Computed values

[optB86b-vdW on r2SCAN geometries] IrSi (iridium monosilicide) in Pnma, #62, Re solute, rich limits from the elemental reference phases or the onset of spontaneous vacancy formation, neglecting secondary compound phases (remark: the same calculation in r2SCAN missed its lab check): equilibrium E_a for Ir-vacancy-assisted diffusion from the ground-state site, Ir-rich = 4.31 eV, equilibrium E_a for Ir-vacancy-assisted diffusion from the ground-state site, Si-rich = 3.01 eV